First-principles data

| compound | space group | method | bulk modulus [GPa] |
|---|---|---|---|
| Ni3PdSi4 | Pmm2 | r2SCAN meta-GGA | 179 |
| C$_{13}$H$_{10}$N$_{4}$S | C2/c, monoclinic | r2SCAN+rVV10 | 12 |
| BaZn2P2 | I4/mmm | r2SCAN meta-GGA | 61 |
| CaMn$_{3}$O$_{5}$ | P2$_{1}$/m, monoclinic | r2SCAN+U | 135 |
| PtGaTaO6 | P42nm | r2SCAN meta-GGA | 243 |
| Nb$_{3}$Mo$_{4}$ | R$\bar{3}$, rhombohedral | r2SCAN meta-GGA | 231 |
| Sc$_{3}$Mg$_{2}$Ag$_{4}$ | P$\bar{3}$m1, trigonal | r2SCAN meta-GGA | 73 |
| wurtzstannite copper zinc silicon selenide | - | r2SCAN meta-GGA | 71 |
| La$_{2}$Sc$_{2}$Pt$_{2}$O | I4/mmm, tetragonal | r2SCAN meta-GGA | 101 |
| Ta$_{5}$Nb$_{4}$ | Fmmm, orthorhombic | r2SCAN meta-GGA | 191 |
| Ba$_{2}$CoRhGa$_{6}$ | R$\bar{3}$m, rhombohedral | r2SCAN meta-GGA | 73 |
| KNaNdTaO$_{5}$ | P4/nmm, tetragonal | r2SCAN meta-GGA | 84 |
| Ca$_{3}$Au$_{5}$ | P$\bar{6}$2m, hexagonal | r2SCAN meta-GGA | 68 |
| Fe$_{2}$Ni$_{7}$ | P$\bar{3}$1m, trigonal | r2SCAN meta-GGA | 207 |
| Ni$_{6}$O$_{7}$ | P$\bar{1}$, triclinic | r2SCAN+U | 176 |
| Ni$_{5}$Al$_{3}$ | Cmmm, orthorhombic | r2SCAN meta-GGA | 188 |